{"formula": "near-interface O vacancy with added NH, for a-HfO2 on a-In2O3", "case": "z = 0.6 Å into amorphous In2O3, with z = 0 at interface 1", "xc": "HSE06", "remark": "one site in one model; a lower structure may be missing; the passivant doesn't stay bonded at the defect; includes a wider rearrangement of the stack; not checked against measurements", "passivation energy E_pass with N2 and H2 molecules as atom reservoirs, negative for exothermic, at mid-gap E_F of amorphous In2O3 [eV]": -0.20, "passivation reaction energy (negative if exothermic) from NH3, releasing H2, Fermi level at mid-gap of amorphous In2O3 [eV]": 0.91}
{"formula": "the gas-phase dissociative electron attachment e⁻ + Al2Cl6 → AlCl3⁻ + AlCl3", "xc": "B2GP-PLYP-D3(BJ)//ωB97X-D3(BJ)", "remark": "not checked against measurements", "E_th (thermochemical, 0 K) [eV]": 0.07}
{"formula": "the gas-phase dissociative ionization e⁻ + Fe(CO)4(CNMe) → Fe(CO)3(CNMe)⁺ + CO + 2 e⁻", "case": "CNMe: methyl isocyanide", "xc": "r²SCAN-D4//ωB97X-D3(BJ)", "remark": "the double hybrid and the other functionals disagree; a ground state's spin is unsure", "E_th (thermochemical, 0 K) [eV]": 8.70}
{"formula": "aqueous conversion of [Fe(NO3)3(H2O)2] (pentagonal bipyramidal, sextet, ligand bound by 5 O) to [Fe(NO3)3(H2O)2] (dodecahedral, sextet, ligand bound by 6 O)", "case": "ligand, in any protonation state: nitrate", "xc": "ωB97M-V/SMD//B3LYP-D4 with no outer waters", "remark": "not checked against measurements", "standard Gibbs free energy change at 25 °C [kJ/mol]": 2.0}
{"formula": "N2H4(ads) → 2 NH2(ads) on Ru(10-15)", "xc": "optB88-vdW//rev-vdW-DF2", "remark": "not checked against measurements", "surface reaction energy ΔE, each adsorbate in its own cell [eV]": -2.46}
{"formula": "α-Al2O3", "sg": "R-3c", "case": "Si on O's site, charge +4, Si relaxed off the site, like an interstitial beside a vacancy", "xc": "HSE06 (partly with r²SCAN force constants) + T-matrix", "remark": "not checked against measurements; the defect's scattering is probably a little low; a weak resonance can come from the cell's size", "ν_res for phonon scattering [THz]": 3.7}
{"formula": "polar o-phase (Pca21) HfO2 (011) film with 8 layers of metal ions and vacuum on both sides", "case": "polar axis c, in-plane lattice relaxed, with areas as cut, with 1 × (OH⁻ added on the positive face and H⁺ added on the negative face) per 37 Å² cell", "xc": "r²SCAN+rVV10", "remark": "not checked against measurements; sensitive to the arrangement of H; the k-mesh can miss a band edge", "electron affinity E_vac − E_C (bulk E_C, surface with positive bound polarization charge) [eV]": 2.38, "electron affinity (EA) based on the bulk conduction band edge, on the face with negative polarisation charge [eV]": 1.36}
{"formula": "decomposition of chemisorbed or physisorbed SiClF2 to surface-bound SiF2 and Cl on Co/Si-terminated CoSi(100)", "xc": "rev-vdW-DF2", "remark": "this method missed its lab check; the top lies below the separated reactants or products", "E_TS − E_IS, with the adsorbed reactant as initial state [eV]": 0.14}
{"formula": "the aqueous oxidation of the Si-H bond of Si(SiH3)(CH3)(OH)-H (a cluster model of silicon with carbon) by peracetic acid", "case": "3 further explicit waters, etchant at 1 mol/L, an alternative to the lowest path found, one-step oxidation", "xc": "LC-ωPBE-D3(BJ)/SMD//B3LYP-D4", "remark": "this method missed its lab check", "Δ‡G at 25 °C (greatest increase from the reactants or any preceding local minimum) [kJ/mol]": 145.2}
{"formula": "FeSi-type PtAl", "case": "crystal structure from r2SCAN", "xc": "r2SCAN", "v_F (Fermi-surface average) [×10⁵ m/s]": 6.30}
{"formula": "polar orthorhombic (Pca21) Hf0.75Zr0.25O2 with Al on 12.5% of the cation sites and compensating vacancies on 3.12% of the O sites", "case": "stress-free, one quasi-random Hf21Zr7Al4O62 cell", "xc": "HSE06", "orientationally averaged static dielectric constant, clamped cell": 25.2, "clamped static relative permittivity along a (long axis)": 19.4, "κ along b (static, fixed strain)": 24.8, "ε_c at fixed strain (static, polar axis)": 31.5}
{"formula": "tungsten", "sg": "Im-3m, #229", "case": "step edge parallel to [001] between (110) terraces, vicinal model: unreconstructed (320), single-height steps, terrace width = 11.2 Å", "xc": "PBEsol", "remark": "the same calculation in r2SCAN+rVV10 missed its lab check", "ledge formation energy per edge repeat unit [meV]": 941, "formation energy per unit length of step edge [meV/Å]": 298.1}
{"formula": "bare CoSi2(111), ending in a Si-Co-Si trilayer", "case": "surface Co atom (bonded to 7 Si, and to Cl of the adsorbate; 0.5 Å below the adsorbate-free surface's top heavy atom; one of 2 alike) beside reacted SOCl2 (split into OS (on Co and Si) and 2 × Cl (on Co and Si)), coverage 0.91 per nm²", "xc": "r²SCAN on r²SCAN+rVV10 geometries", "remark": "other products may be lower", "ground-state QTAIM charge of Co [e]": -0.82, "Bader charge of Co with the core hole (hole charge included) [e]": -0.56, "range of initial-state Co 2p3/2 core-level shifts among like atoms (max − min) [eV]": 0.06}
{"formula": "monoclinic (P21/c) Hf0.5Zr0.5O2 with La on 6.25% of the cation sites and compensating vacancies on 1.56% of the O sites", "case": "stress-free, one quasi-random Hf15Zr15La2O63 cell", "xc": "r²SCAN+rVV10", "orientationally averaged static dielectric constant, clamped cell": 19.3, "lowest principal clamped static permittivity ε^S": 16.0, "middle principal static relative permittivity at fixed strain": 20.3, "largest principal low-frequency dielectric constant, clamped (fixed strain)": 21.5}
{"formula": "the reaction Al(CH3)2* + MoOCl4* → Al(CH3)2Cl* + MoOCl3* on Mo(110)", "xc": "r²SCAN+rVV10//rev-vdW-DF2", "remark": "the same calculation in rev-vdW-DF2 missed its lab check; the path may rise further; only an estimate, as no saddle converged; further bonds break past the saddle", "activation energy E_a (reference: reactants adsorbed separately) [eV]": 0.50}
{"formula": "the aqueous equilibrium [Ni(C2H3N3)(H2O)5]²⁺ ⇌ [Ni(C2H2N3)(H2O)5]⁺ + H⁺", "case": "ligand, in any protonation state: 1,2,4-triazole", "xc": "PBE0-D3(BJ)/SMD//B3LYP-D4 with no outer waters and a literature proton hydration energy", "remark": "the same calculation in ωB97M-V/SMD missed its lab check; the method's mean absolute error on like measurements is 4.1 log units", "negative base-10 logarithm of the acid dissociation constant at 25 °C": 6.6}
{"formula": "β-Si3N4(0001) at surface densities of 6.0 Cl nm⁻² and 6.0 NH nm⁻²", "case": "etch step (*N)2(*NH)SiCl + HF(g) + NH3(g) → (*N)2(*NH)SiF + HCl(g) + NH3(g) (HF replacing Cl, with NH3 as the proton's relay), computational cell spanning 1.50 nm² in the surface plane", "xc": "RPBE//r²SCAN+rVV10", "remark": "r2SCAN+rVV10 missed its lab check on barriers; a higher saddle may lie on the way; the saddle covers only a later part of the step", "barrier height ΔE‡ above the adsorbed pre-reaction complex [eV]": 1.16, "transition-state energy minus the sum of the isolated reactant energies [eV]": 0.94, "overall activation energy (maximum energy rise from any state to any later state, desorption included) [eV]": 1.16}
{"formula": "normal Al-O bond near the interface of a-Al2O3 on a-InGaZn4O7", "case": "2.9 Å into the amorphous Al2O3 from interface 1, total charge 0, reaction: Al-O + H2 → Al-H + H-O", "xc": "HISS", "remark": "one path at one site in one model; the reactants have a lower arrangement; not checked against measurements", "forward activation energy [eV]": 0.08, "energy difference between final and initial states, E_f − E_i [eV]": -0.11}
{"formula": "the gas-phase dissociation ZrOF2⁺ → ZrOF + F⁺", "xc": "ωB97M-V//ωB97X-D3(BJ)", "remark": "not checked against measurements", "energy of dissociation at 0 K [eV]": 13.54}
{"formula": "Sb adatom on free-standing h-BN monolayer containing a four-atom nanopore (one N and its three nearest neighbours) with one H attached to each of its 6 rim atoms", "xc": "rev-vdW-DF2 on r²SCAN+rVV10 geometries", "remark": "not checked against measurements; assumes that the spin changes freely", "permeation barrier across the sheet, referenced to the landing site [eV]": 2.21}
{"formula": "hexagonal wurtzite Al0.75Sc0.25N having Mg on 6.25% of its cation sites and compensating vacancies on 2.08% of its N sites", "case": "zero external stress, single Al33Sc12Mg3N47 SQS cell, lowest-lying free (unconstrained) switching path found, 48-f.u. cell", "xc": "r²SCAN+rVV10", "remark": "not checked against measurements", "activation barrier for ferroelectric switching [meV per formula unit]": 65.4}
{"formula": "reaction Rh(cod)Cp(g) + 13/4 chd(g) → Rh(s) + 65/12 C6H6(g) + 21/4 H2(g)", "case": "chd: 1,3-cyclohexadiene, cod: 1,5-cyclooctadiene", "xc": "r²SCAN+rVV10//rev-vdW-DF2", "remark": "this method missed its lab check, putting depositions too far uphill", "electronic reaction energy ΔE_r [eV]": -0.28, "ΔG at 200 °C with each gas at 1 bar [eV]": -5.23, "ΔG at 300 °C with each gas at 1 bar [eV]": -6.04, "ΔG at 400 °C with each gas at 1 bar [eV]": -6.86}
{"formula": "H2O(ads) on clean Ni(100)", "case": "not dissociated, surface concentration 1.04E14 cm-2", "xc": "r²SCAN+rVV10", "shortest O_ads–Ni_surf bond distance [Å]": 2.15, "largest Δr(O–H) upon adsorption [Å]": 0.009}
{"formula": "aqueous [Ag(C2H8N2)(H2O)2]⁺", "case": "roughly tetrahedral, singlet, ligand bound by 2 amine N; ligand, in any protonation state: ethylenediamine", "xc": "ωB97M-V/SMD//B3LYP-D4 with no outer waters", "Ag IAO atomic charge [e]": 0.71, "intrinsic atomic orbital charge on the ethylenediamine ligand [e]": 0.19, "average intrinsic atomic orbital (IAO) charge per coordinated water molecule [e]": 0.05, "partial charge on the most positive H atom from intrinsic atomic orbital analysis [e]": 0.427}